DFT results

hafnium niobium telluride HfNbTe4 (P-3m1) by r2SCAN+rVV10 -> bulk modulus K 30 GPa
copper magnesium oxide CuMg4O5 (I4/mmm) by r2SCAN meta-GGA -> net magnetization 0.10 μ_B/atom